Q: What does PBEsol give for NaCaP in P6̄2m?
A: The bulk modulus is 45 GPa.

Task: estimate the r2SCAN result for Y₂GeSiO₇ in Cm.
Answer: bulk modulus 138 GPa

Task: estimate the PBEsol result for NaMgSb in P4/nmm (using the NaMgBi cell parameters).
Answer: bulk modulus 23 GPa

Q: What does SevenNet-l3i5 (machine-learned potential) give for Ni (nickel)?
A: The bulk modulus is 216 GPa.
Experiment gives it a bulk modulus of 180 GPa (fcc, approximate value).